DFT results

orthorhombic N5Ta3, Bi substituting for Ta (Bi_Ta), Wyckoff 4c, CN = 6 (N), d_avg = 2.08 Å
functional: r2SCAN meta-GGA
Bader charge on Bi for defect charge state q = +4: 1.69 e
Bader charge on Bi for defect charge state q = 0: 2.29 e
Bader charge on Bi for defect charge state q = -2: 1.86 e

luzonite Ga3AlAs4 in P-43m, Bi on As's site, an ordered alloy
functional: r2SCAN meta-GGA
Bader charge on Bi for defect charge state q = 0: -0.72 e